Q: What does DFT (r2SCAN) give for Sr2CaHf3O9 (P4/mmm) (at 4.5 GPa)?
A: The CBM effective mass is 0.48 m_0.

Q: What does DFT (LDA) give for CaTi2GeO6 (Fm-3m) (at 9 GPa)?
A: The CBM effective mass is 0.53 m_0.

Q: What does GFN1-xTB (tight binding) give for NaAg4Br5 (C2/m) (+2.4% biaxial strain in the (001) plane, other dimensions held)?
A: The CBM effective mass is 0.52 m_0.

Q: What does rev-vdW-DF2 give for ScHO2 (Cmc21) (at 6 GPa) (remark: doubtful)?
A: The CBM effective mass is 1.66 m_0.

Task: estimate the mBJ result for Sc2GaAlN4 (R3m) (at 9 GPa).
Answer: CBM effective mass 0.52 m_0

Task: estimate the DFT-PBEsol result for HfSi3O8 (P2/m) (on the lattice of GeSi3O8).
Answer: CBM effective mass 0.82 m_0

Task: estimate the optB88-vdW result for scandium thiophosphate (I-4).
Answer: CBM effective mass 2.39 m_0

Q: What does GFN1-xTB (tight binding) give for GaB5N4P2 (Amm2)?
A: The CBM effective mass is 0.40 m_0.

Q: What does DFT (r2SCAN) give for Zn5S3SeTe (Imm2)?
A: The CBM effective mass is 0.16 m_0.

Q: What does DFT (LDA) give for tin(IV) nitride (I-43d)?
A: The CBM effective mass is 0.11 m_0.

Task: estimate the DFT-PBEsol result for Mg2CdZn3O6 (Cm) (-2.25% uniaxial strain along [001], other dimensions held).
Answer: CBM effective mass 0.21 m_0

Task: estimate the TPSS result for a freestanding sheet of mercury(II) bromide.
Answer: CBM effective mass 0.58 m_0

Q: What does DFT-PBE give for Pb8S6SeTe (R-3m) (-0.5% uniaxial strain along [0001]) (remark: doubtful)?
A: The CBM effective mass is 0.15 m_0.

Q: What does DFT (LDA) give for Al3B5N8 (Pmm2) (at 3 GPa) (remark: doubtful)?
A: The CBM effective mass is 0.88 m_0.

Task: estimate the PBEsol+U result for PbSrHfTiO6 (F-43m).
Answer: CBM effective mass 0.67 m_0

Task: estimate the GLLB-SC result for SnSi2Ge3 (Imm2).
Answer: CBM effective mass 0.26 m_0

Q: What does DFT (r2SCAN) give for Pb3Sn2O7 (Cmcm)?
A: The CBM effective mass is 0.66 m_0.

Task: estimate the DFT (r2SCAN) result for SrCaMoWO8 (I-4) (remark: doubtful).
Answer: CBM effective mass 3.25 m_0

Q: What does DFT-PBE give for a sheet of Zr2Se3S (+1.5% biaxial strain in its plane)?
A: The CBM effective mass is 0.41 m_0.

Q: What does DFT (LDA) give for AlB3N2P2 (P-6m2)?
A: The CBM effective mass is 0.35 m_0.

Q: What does DFT-PBEsol give for Sn3SiO8 (P2) (+1% uniaxial strain along [100])?
A: The CBM effective mass is 0.21 m_0.

Task: estimate the DFT-PBEsol result for zinc indium selenide (Aem2).
Answer: CBM effective mass 0.10 m_0

Task: estimate the LDA (VWN) result for YAlN2 (P4/mmm) (remark: doubtful).
Answer: CBM effective mass 0.10 m_0

Q: What does DFT-PBEsol give for NaMnAs (P4/nmm) (+1.2% biaxial strain in the (110) plane) (remark: doubtful: the gap is so narrow that the bands may be inverted)?
A: The CBM effective mass is 1.87 m_0.

Q: What does DFT-PBE give for Na12Au2CuAgO8 (Amm2) (-1% biaxial strain in the (001) plane)?
A: The CBM effective mass is 1.05 m_0.

Q: What does DFT-PBEsol give for InAl5N6 (P3m1)?
A: The CBM effective mass is 0.36 m_0.

Task: estimate the DFT-PBE result for Na2Pb2Cl3I3 (P-4m2) (at 0.5 GPa) (remark: doubtful).
Answer: CBM effective mass 0.44 m_0

Q: What does LAK give for GeSi3O8 (C2) (+2% biaxial strain in the (001) plane)?
A: The CBM effective mass is 0.54 m_0.

Task: estimate the DFT (LDA) result for cubic perovskite PbSnO3 (Pm-3m).
Answer: CBM effective mass 0.20 m_0

Q: What does DFT-PBE give for Hf2GeSiO8 (I-4) (+2.4% biaxial strain in the (110) plane)?
A: The CBM effective mass is 1.11 m_0.

Task: estimate the GFN1-xTB (tight binding) result for WMo3S8 (Imm2) (remark: doubtful: it relaxed to a cell whose proportions differ from the given one's by over 8%).
Answer: CBM effective mass 0.83 m_0

Q: What does DFT-PBEsol give for SnSiO4 (P21)?
A: The CBM effective mass is 0.53 m_0.